## alpha-quartz GeO2 (space group P3121), Mg on Ge's site, charge +1, spin 3/2, about C2 symmetry, nucleus: O with 2 Ge at 1.73 to 1.75 Å, 2.68 Å from the atom with the most spin, mean of 2 alike
HSE06 hybrid DFT results
remark: a lower, rearranged state exists; the ground state is unsure
isotropic part of the ¹⁷O hyperfine tensor: -1.63 MHz
¹⁷O anisotropic HFCC A_aniso (A∥ = A_iso + 2A_aniso): -3.02 MHz
¹⁷O quadrupolar coupling constant CQ: -7.16 MHz
asymmetry parameter of the electric-field-gradient (EFG) tensor: 0.51
net spin within the atom's Voronoi cell: 0.046 electrons
spin-up minus spin-down s occupation in the atom's PAW sphere: 0.001 electrons

## rutile TiO2 (space group P42/mnm), Ga on Ti's site next to a vacancy of O, charge +2, spin 1/2, about C1 symmetry, nucleus: O with 2 Ti at 1.90 to 2.01 Å and 1 Ga at 1.95 Å, 2.68 Å from the atom with the most spin
r2SCAN on HSE06 geometries results
remark: in a test radical the isotropic part was over 25% off the all-electron value
isotropic part of the ¹⁷O hyperfine tensor: -4.09 MHz
¹⁷O anisotropic HFCC A_aniso (A∥ = A_iso + 2A_aniso): -4.58 MHz

## hexagonal La2O3 (space group P-3m1), F on O's site next to a vacancy of O, charge -1, spin 1, on the O site with 6 La at a mean 2.73 Å and the O site with 4 La at a mean 2.39 Å, about Cs symmetry, nucleus: O with 4 La at 2.32 to 2.41 Å, 4.54 Å from the atom with the most spin, mean of 2 alike
DD-PBE0 on HSE06 geometries results
isotropic part of the ¹⁷O hyperfine tensor: -0.62 MHz
¹⁷O anisotropic HFCC A_aniso (A∥ = A_iso + 2A_aniso): -1.93 MHz
¹⁷O quadrupolar coupling constant CQ: 0.90 MHz
net spin within the atom's Voronoi cell: 0.043 electrons

## HfSiO4 (space group I4_1/amd, No. 141), Co(Hf), charge +1, spin 3, about C1 symmetry, nucleus: O with 1 Si at 1.72 Å and 1 Hf at 2.41 Å, 2.34 Å from the atom with the most spin
HSE06 hybrid DFT results
remark: a lower, rearranged state exists; the ground state is unsure
isotropic part of the ¹⁷O hyperfine tensor: -14.0 MHz
¹⁷O anisotropic HFCC A_aniso (A∥ = A_iso + 2A_aniso): -20.5 MHz
¹⁷O quadrupolar coupling constant CQ: -13.5 MHz
asymmetry parameter of the electric-field-gradient (EFG) tensor: 0.46
net spin within the atom's Voronoi cell: 0.871 electrons
spin-up minus spin-down s occupation in the atom's PAW sphere: 0.016 electrons

## C-type Y2O3, Al(Y)-V(O) pair, charge -1, spin 1/2, on the Y site with 6 O at a mean 2.28 Å, about C1 symmetry, nucleus: O with 1 Al at 1.80 Å and 3 Y at 2.30 to 2.39 Å, 4.39 Å from the atom with the most spin
HSE06 hybrid DFT results
isotropic part of the ¹⁷O hyperfine tensor: -14.3 MHz
¹⁷O anisotropic HFCC A_aniso (A∥ = A_iso + 2A_aniso): -3.94 MHz
net spin within the atom's Voronoi cell: 0.025 electrons
spin-up minus spin-down s occupation in the atom's PAW sphere: 0.002 electrons
local p-channel spin population (PAW-sphere projection): 0.013 electrons

## HfZrO4 (space group Pc, No. 7), F(O)-Ti(Hf) pair, polar orthorhombic phase, Hf and Zr in alternate (001) planes, charge 0, spin 1/2, on the O site with 2 Hf and 1 Zr at a mean 2.11 Å, about C1 symmetry, nucleus: O with 1 Ti at 2.10 Å, 1 Hf at 2.11 Å and 2 Zr at 2.14 to 2.24 Å, 2.1 Å from the atom with the most spin
DD-PBE0 on HSE06 geometries results
isotropic part of the ¹⁷O hyperfine tensor: 1.63 MHz
¹⁷O anisotropic HFCC A_aniso (A∥ = A_iso + 2A_aniso): -3.10 MHz
¹⁷O quadrupolar coupling constant CQ: -0.65 MHz
net spin within the atom's Voronoi cell: 0.021 electrons

## monoclinic HfO2 (space group P2_1/c, No. 14), C(O)-W(Hf) pair, charge +1, spin 1/2, on the O site with 4 Hf at a mean 2.20 Å, about C1 symmetry, nucleus: O with 3 Hf at 2.15 to 2.29 Å and 1 W at 2.25 Å, 2.56 Å from the atom with the most spin
r2SCAN on HSE06 geometries results
remark: this charge is never the stable one; in a test radical the isotropic part was over 25% off the all-electron value
isotropic part of the ¹⁷O hyperfine tensor: -19.0 MHz
¹⁷O anisotropic HFCC A_aniso (A∥ = A_iso + 2A_aniso): -5.72 MHz

## alpha-Al2O3 (space group R-3c, No. 167), F(O)-F(O) pair, charge +1, spin 1/2, about C2 symmetry, nucleus: O with 4 Al at 1.86 to 1.99 Å, 1.99 Å from the atom with the most spin
DD-PBE0 on HSE06 geometries results
remark: this charge is never the stable one
isotropic part of the ¹⁷O hyperfine tensor: -169 MHz
¹⁷O anisotropic HFCC A_aniso (A∥ = A_iso + 2A_aniso): -13.4 MHz
¹⁷O quadrupolar coupling constant CQ: 2.08 MHz
net spin within the atom's Voronoi cell: 0.101 electrons

## monoclinic ZrO2 (space group P2_1/c, No. 14), F(O)-La(Zr) pair, charge +1, spin 1/2, on the O site with 3 Zr at a mean 2.09 Å, about C1 symmetry, nucleus: O with 1 O at 2.10 Å and 4 Zr at 2.22 to 2.47 Å, 2.1 Å from the atom with the most spin
DD-PBE0 on HSE06 geometries results
remark: a lower, rearranged state exists
isotropic part of the ¹⁷O hyperfine tensor: -67.6 MHz
¹⁷O anisotropic HFCC A_aniso (A∥ = A_iso + 2A_aniso): -73.3 MHz
¹⁷O quadrupolar coupling constant CQ: -7.17 MHz
net spin within the atom's Voronoi cell: 0.455 electrons

## alpha-quartz SiO2, Mg(Si)-Na(i) pair, charge 0, spin 1/2, about C1 symmetry, nucleus: O with 1 Si at 1.61 Å, 1 Mg at 1.92 Å and 1 Na at 2.43 Å, 2.34 Å from the atom with the most spin
PBEsol on HSE06 geometries results
isotropic part of the ¹⁷O hyperfine tensor: -29.2 MHz
¹⁷O anisotropic HFCC A_aniso (A∥ = A_iso + 2A_aniso): -61.1 MHz
¹⁷O quadrupolar coupling constant CQ: -5.39 MHz
net spin within the atom's Voronoi cell: 0.398 electrons

## β-Ga2O3, K(Ga), charge -1, spin 1/2, on the Ga site with 6 O at a mean 2.00 Å, about C1 symmetry, nucleus: O with 3 Ga at 1.85 to 1.97 Å, 2.5 Å from the atom with the most spin
PBEsol on HSE06 geometries results
remark: this charge is never the stable one
isotropic part of the ¹⁷O hyperfine tensor: -25.5 MHz
¹⁷O anisotropic HFCC A_aniso (A∥ = A_iso + 2A_aniso): -28.0 MHz
¹⁷O quadrupolar coupling constant CQ: 2.56 MHz
net spin within the atom's Voronoi cell: 0.178 electrons

## wurtzite ZnO (space group P63mc), Cu on Zn's site next to Li on Zn's site, charge 0, spin 1, about Cs symmetry, nucleus: O with 1 Cu at 1.90 Å and 3 Zn at 2.02 to 2.04 Å, 1.9 Å from the atom with the most spin, mean of 2 alike
PBEsol on HSE06 geometries results
isotropic part of the ¹⁷O hyperfine tensor: -15.7 MHz
¹⁷O anisotropic HFCC A_aniso (A∥ = A_iso + 2A_aniso): -13.0 MHz
¹⁷O quadrupolar coupling constant CQ: -2.95 MHz
net spin within the atom's Voronoi cell: 0.193 electrons

## C (space group Fd-3m), N on C's site next to O on C's site, charge 0, spin 1/2, about Cs symmetry, nucleus: O with 2 C at 1.39 Å, part of the defect, 2.01 Å from the atom with the most spin
DD-PBE0 on HSE06 geometries results
isotropic part of the ¹⁷O hyperfine tensor: -214 MHz
¹⁷O anisotropic HFCC A_aniso (A∥ = A_iso + 2A_aniso): -14.8 MHz
¹⁷O quadrupolar coupling constant CQ: -12.8 MHz
net spin within the atom's Voronoi cell: 0.103 electrons

## rock-salt MgO, Ti(Mg)-V(Mg) pair, charge -2, spin 1, about C2v symmetry, nucleus: O with 5 Mg at 1.98 to 2.05 Å, 3.65 Å from the atom with the most spin, mean of 2 alike
HSE06 hybrid DFT results
isotropic part of the ¹⁷O hyperfine tensor: -0.05 MHz
¹⁷O anisotropic HFCC A_aniso (A∥ = A_iso + 2A_aniso): -0.23 MHz
¹⁷O quadrupolar coupling constant CQ: 1.49 MHz
asymmetry parameter of the electric-field-gradient (EFG) tensor: 0.00
net spin within the atom's Voronoi cell: 0.001 electrons

## rutile SnO2 (space group P42/mnm), Tc on Sn's site, charge 0, spin 3/2, about D2h symmetry, nucleus: O with 1 Tc at 2.02 Å and 2 Sn at 2.07 Å, 2.02 Å from the atom with the most spin, mean of 4 alike
r2SCAN on HSE06 geometries results
remark: in a test radical the isotropic part was over 25% off the all-electron value
isotropic part of the ¹⁷O hyperfine tensor: -2.84 MHz
¹⁷O anisotropic HFCC A_aniso (A∥ = A_iso + 2A_aniso): -2.94 MHz